| Formula | System | Functional | Remark | Initial-state O 1s core-level binding energy shift relative to the O average in the defect-free film [eV] | O 1s binding energy shift in the initial-state approximation, relative to the same atom without the defect [eV] |
|---|---|---|---|---|---|
| low-density amorphous structure of InGaZnO₄ at 4.75 grams per cubic centimetre | O atom (bonded to 1 In and 2 Zn; 3.21 Å from the defect) at an O vacancy (charge 0; the missing O was bonded to 3 In; nearest metals In at 1.9 Å, In at 2.0 Å, In at 3.0 Å, Zn at 3.3 Å and In at 3.6 Å) | r²SCAN | not checked against measurements; a learned potential made the glass; with the core hole its sign may differ | -0.33 | -0.10 |